* PtPd2Cu [Cmcm], (001) surface, d_slab = 9.6 Å: r2SCAN-L work function φ 5.17 eV
* ScSbSeTe2 [C2/m], 2D sheet, thickness of 2 layers: r2SCAN+D3(BJ) hole conductivity effective mass (directional harmonic mean) 3.954 m0
* CrPd4 [I4/m]: HSEsol (remark: not the ground state) density of states within about 0.2 eV of the Fermi energy 0.647 states/eV per atom, near-E_F spin polarization 67.32 %, highest spin moment of any atom 3.654 Bohr magnetons
* Au2Sn [I4/mmm], (101) surface, d_slab = 13.6 Å: HSE06 (remark: doubtful: it includes the strain energy of another functional's geometry) surface energy σ 0.66 J/m^2
* L11 PtCu [R-3m]: r2SCAN+SOC density of states within about 0.4 eV of the Fermi energy 0.501 states/eV per atom
* CaPdF5 [C2/c], O substituting for F (site 1 of 3), 3.33% O: PBEsol (remark: doubtful) theoretical occupied-unoccupied gap 0.000 eV
* LuAgSn [P63mc]: r2SCAN theoretical bandgap 0.00 eV
* Ga4NAs2Sb [I-42m], (100) surface, 5.5 Å film: r2SCAN theoretical bandgap 0.00 eV
* GdLa2O3 [P-3m1], (10-10) surface, d_slab = 9.2 Å: r2SCAN density of states within about 0.2 eV of the Fermi energy 0.305 states/eV per atom, near-E_F spin polarization 13.02 %
* Zr4Ru5Ga [P4/mmm]: PBEsol density of states within about 0.4 eV of the Fermi energy 0.319 states/eV per atom
* ScGeNbO6 [P42nm], Fe incorporated on the Ge sublattice (Fe_Ge), Fe doping level: 25%: r2SCAN+rVV10 net μ_spin per cell 4 Bohr magnetons, highest spin moment of any atom 3.259 Bohr magnetons
* orthorhombic gadolinium chromite: PBEsol+DMFT (remark: not the ground state) largest screened d-shell local moment in the paramagnetic phase 2.880 Bohr magnetons, maximum instantaneous local moment of a d shell 3.028 Bohr magnetons
* FePtNi2 [P4/mmm], neutral Fe-on-Ni antisite (Fe_Ni), 32 atoms per supercell, pure elements as reference: PBEsol energy of formation 0.09 eV
* TiTe (titanium monotelluride) [P4/nmm], 2D sheet, 1 monolayer: LDA work function φ 3.99 eV
* Co [Fm-3m]: MVS net spin moment 1.79 Bohr magnetons per atom; vs lab value: saturation moment per atom = 1.7 μB (close-packed cubic)
* CaRuC [P4/nmm]: WC density of states within about 0.4 eV of the Fermi energy 0.467 states/eV per atom
* rock-salt cadmium oxide, As incorporated on the O sublattice (As_O), As doping level: 6.25%: mBEEF density of states within about 0.4 eV of the Fermi energy 0.231 states/eV per atom
* Cu2CdSnTe4 [I-42m], Mo incorporated on the Cd sublattice (Mo_Cd), 1-in-4 replacement: HSE06 (remark: doubtful: the result may have an error that comes from the set-up or the analysis) theoretical occupied-unoccupied gap 0.000 eV
* Nb4VRu [P4/mmm], (110) surface, 11.2 Å film: HSE06 (remark: doubtful) density of states within about 0.2 eV of the Fermi energy 0.693 states/eV per atom
* Pd8AuZn2 [Immm], Al incorporated on the Zn sublattice (Al_Zn), 1-in-6 replacement: PBEsol density of states within about 0.4 eV of the Fermi energy 0.898 states/eV per atom
* Pt2GeSi2 [P21/m]: r2SCAN volume per atom 17.1 Å3/atom
* Zn3CdHg6S4Te6 [Pm]: Stillinger-Weber (force field) (remark: doubtful: the cell and its end members may not have kept one structure) ΔE_mix vs. R3m Cd2Hg3S2Te3 and R3m Zn2Hg3S2Te3 10.39 meV per atom
* SnGe12Si [R3m], neutral Sn-on-Ge antisite (site 1 of 12), 42-atom cell, from the pure elements: PET-OMAD-S (machine-learned potential) energy of formation 0.44 eV
* PdTi2Ge2 [P4/mbm], (100) surface, 6.4 Å film: optB88-vdW work function φ 3.63 eV
* Ac2SiBr2 [P-3m1], 2D sheet, thickness of 3 layers: HSE06+D3(BJ) EA 4.02 eV
* MoSTe [Pmmn]: r2SCAN+D3(BJ)-ATM theoretical bandgap 0.82 eV
* Nb4AsP3 [Pm], Ge substituting for As (site 2 of 2), 1 in 4: HSE06 (remark: doubtful: it includes the strain energy of another functional's geometry) substitution energy E_sub 1.25 eV
* β-InSe [P63/mmc], Sc substituting for Se, 1 in 16: r2SCAN (remark: doubtful: the moment doesn't fit the electron count, so bands are partly filled on this k-mesh) net μ_spin per cell 0.725 Bohr magnetons, highest spin moment of any atom 0.404 Bohr magnetons
* Rb4CdP2 [R-3m], Si incorporated on the P sublattice (Si_P), 1-in-8 replacement: DD-RSH-CAM (remark: doubtful) theoretical widest gap in the density of states around E_F 1.236 eV, theoretical occupied-unoccupied gap 1.236 eV
* V2NiAu [P4/mmm], neutral Ni vacancy, 32-atom cell: PBEsol density of states within about 0.4 eV of the Fermi energy 1.066 states/eV per atom
* Y3InN2 [P63/mmc], Gd incorporated on the Y sublattice (Gd_Y) (6-fold site), 1-in-18 replacement: r2SCAN density of states within about 0.4 eV of the Fermi energy 0.342 states/eV per atom, near-E_F spin polarization -0.39 %, net μ_spin per cell 7.161 Bohr magnetons, highest spin moment of any atom 6.995 Bohr magnetons
* HfTiTe6 [P1]: rVV10 density of states within about 0.4 eV of the Fermi energy 0.384 states/eV per atom, ΔE_mix vs. P21/m HfTe3 and P21/m TiTe3 4.461 meV per atom